Q: What does r2SCAN give for FeTi3Te6 (P-31m)?
A: The density is 6.29 g/cm³, the energy above competing phases is 68 meV/atom, the cohesive energy is 3.91 eV/atom and the states at Fermi level is 0.53 per eV per atom.

Q: What does r2SCAN give for KNa2Cu3Sb2 (R-3m)?
A: The density is 4.50 g/cm³, the energy above competing phases is 41 meV/atom and the cohesive energy is 2.78 eV/atom.

Task: estimate the r2SCAN result for 1T-vanadium disulfide (P-3m1).
Answer: density 3.45 g/cm³, energy above competing phases 31 meV/atom, cohesive energy 4.54 eV/atom and states at Fermi level 0.13 per eV per atom

Q: What does r2SCAN give for Ca2Pb7F18 (P42/mnm)?
A: The density is 7.02 g/cm³, the energy above competing phases is 12 meV/atom and the cohesive energy is 4.39 eV/atom.

Q: What does rev-vdW-DF2 give for SnI2·2H2O (Fmm2)?
A: The density is 3.86 g/cm³.

Q: What does r2SCAN give for Os3RhSi4 (Im-3m)?
A: The density is 12.81 g/cm³, the energy above competing phases is 137 meV/atom, the cohesive energy is 6.42 eV/atom and the states at Fermi level is 0.44 per eV per atom.

Task: estimate the r2SCAN result for LaNiNH (P42/mmc).
Answer: density 7.00 g/cm³, cohesive energy 4.71 eV/atom and states at Fermi level 0.261 per eV per atom

Q: What does r²SCAN+rVV10 give for HfTe2Se (P21/m)?
A: The density is 7.58 g/cm³, the energy above competing phases is 72 meV/atom, the cohesive energy is 4.48 eV/atom and the states at Fermi level is 0.18 per eV per atom.

Q: What does r²SCAN+rVV10 give for BaGaSnH (P3m1)?
A: The density is 5.70 g/cm³, the energy above competing phases is -16 meV/atom and the cohesive energy is 3.41 eV/atom.

Q: What does r2SCAN give for ScBe2Ge2 (P-3m1)?
A: The density is 4.37 g/cm³, the energy above competing phases is 143 meV/atom, the cohesive energy is 4.13 eV/atom and the states at Fermi level is 0.32 per eV per atom.

Measurements on Ta0.5Hf0.5C (alloy, rock salt, Fm-3m) find a density of 13.6 g/cm³ (X-ray diffraction).
Q: What does r²SCAN+rVV10 give for HfTaC2 (P4/nmm)?
A: The density is 13.64 g/cm³, the energy above competing phases is 33 meV/atom, the cohesive energy is 8.54 eV/atom and the states at Fermi level is 0.22 per eV per atom.

Task: estimate the r²SCAN+rVV10 result for B2 MgTl (Pm-3m).
Answer: density 8.08 g/cm³, energy above competing phases 9 meV/atom, cohesive energy 2.12 eV/atom and states at Fermi level 0.33 per eV per atom

Task: estimate the r2SCAN result for Li2Sr3Hf8N12 (R-3m).
Answer: density 9.99 g/cm³, energy above competing phases 27 meV/atom, cohesive energy 6.33 eV/atom and states at Fermi level 0.19 per eV per atom

Q: What does r2SCAN give for Li3MnCuAs2 (Pnma)?
A: The density is 4.19 g/cm³ and the cohesive energy is 3.12 eV/atom.

Task: estimate the r2SCAN result for TlBiMo2O8 (Ima2).
Answer: density 6.01 g/cm³ and cohesive energy 5.05 eV/atom

Task: estimate the r2SCAN result for Hf2Zr3Ir3H (Cmcm).
Answer: density 13.09 g/cm³, energy above competing phases 46 meV/atom, cohesive energy 6.75 eV/atom and states at Fermi level 0.69 per eV per atom

Task: estimate the r2SCAN result for Ge3SeS2 (P3m1).
Answer: density 4.48 g/cm³ and cohesive energy 3.51 eV/atom

Q: What does PBEsol give for MgIr2Si2 (I4/mmm)?
A: The density is 9.87 g/cm³ and the states at Fermi level is 0.27 per eV per atom.

Q: What does r2SCAN give for NdTiNbO6 (P21/c)?
A: The density is 5.71 g/cm³ and the energy above competing phases is 17 meV/atom.

Q: What does r2SCAN give for ScAl2Si (I4/mmm)?
A: The density is 3.17 g/cm³, the energy above competing phases is 72 meV/atom, the cohesive energy is 4.37 eV/atom and the states at Fermi level is 0.27 per eV per atom.

Q: What does r2SCAN give for LiPd2Al (P4/mmm)?
A: The density is 7.59 g/cm³, the cohesive energy is 4.10 eV/atom and the states at Fermi level is 0.276 per eV per atom.

Q: What does r2SCAN give for TiReTc (P3m1)?
A: The density is 12.48 g/cm³, the energy above competing phases is 43 meV/atom, the cohesive energy is 6.58 eV/atom and the states at Fermi level is 0.34 per eV per atom.

Task: estimate the r2SCAN result for ScOCl (Pmmn).
Answer: density 2.78 g/cm³, energy above competing phases -42 meV/atom and cohesive energy 5.99 eV/atom

Q: What does r2SCAN give for Sr2ZnSi3 (Imm2)?
A: The density is 3.88 g/cm³, the energy above competing phases is 12 meV/atom, the cohesive energy is 3.67 eV/atom and the states at Fermi level is 0.29 per eV per atom.